Computed values

At the DFT-r2SCAN level, rhombohedral Lu₂C₃N₆ [R-3c] shows a mean clamped-ion dielectric constant of 3.631, a n_avg (long-wavelength limit, mean over directions) of 1.906 and a signed birefringence (nε − nω) of 0.555.

At the DFT-r2SCAN level, tetragonal indium gallium aluminum phosphide In₂Ga₂AlP₅ [I-4m2] (remark: without LO-TO splitting) shows an ω_max(Γ) of 440 cm^-1.

At the DFT-r2SCAN level, orthorhombic HfSeH₂ [Pmn2₁] shows an a-axis length of 3.486 Å, a b of 5.001 Å, a length of lattice vector c of 5.493 Å, a mass density of 8.998 g/cm3, an average nearest-neighbor distance ⟨dNN⟩ of 2.138 Å and a shortest center-to-vertex distance in the H coordination polyhedron of 2.007 Å.

According to SG4, orthorhombic intermetallic HfZrCr₂Mo₂ [Imm2] has an average volume per atom of 16 Å³ per atom.

At the r2SCAN+D3(BJ)-ATM+SOC level, orthorhombic Ga₂TaAsO₈ [Cmmm] (under biaxial strain of -3.6% in the (010) plane) shows an average volume per atom of 10 Å³ per atom.

According to DFT-r2SCAN, V2MoCr [Fm-3m] (-0.75% uniaxial strain along [110]) (remark: without LO-TO splitting) has an ω_max(Γ) of 307 cm^-1.

At the DFT-r2SCAN level, orthorhombic Sn₅Ge₄Si [Imm2] shows a lowest zone-center optical phonon frequency (negative if imaginary) of 38.91 cm^-1.

At the DFT-r2SCAN level, orthorhombic intermetallic Mg₃Hf₂ZrPd₆ [Immm] shows a density of electronic states g(E) within roughly 0.4 eV on either side of the Fermi level of 0.567 states/eV per atom.

At the DFT-HSE06 level, hexagonal close-packed Ru shows a lowest zone-center optical phonon frequency (negative if imaginary) of 210.3 cm^-1.

According to r2SCAN+rVV10, tetragonal intermetallic ScTiNi₄Al₂ [P4/mmm] (lattice fixed to that of ScTiCu₄Al₂) has a density of electronic states g(E) within roughly 0.2 eV on either side of the Fermi level of 0.659 states/eV per atom.

According to mBEEF, orthorhombic Cs₂Sn₂Cl₅I [Amm2] (under biaxial strain of -2% in the (001) plane) has an average volume per atom of 37 Å³ per atom.

According to HSE06+D3, VNbO5 [P4/nmm] (remark: doubtful: two programs disagree under rVV10) has a length of lattice vector c of 4.235 Å.